- clean (111)A surface of GaAs with 2×2 reconstruction, neutral B atom on Ga's site, in-plane supercell area 1.66 nm²: ωB97M-V//r2SCAN+rVV10 (remark: r2SCAN+rVV10 missed its lab check) segregation energy from the fifth atomic layer to the top atomic layer (negative if favourable) 0.00 eV, segregation energy from the fifth atomic layer to the third atomic layer (negative if favourable) -0.12 eV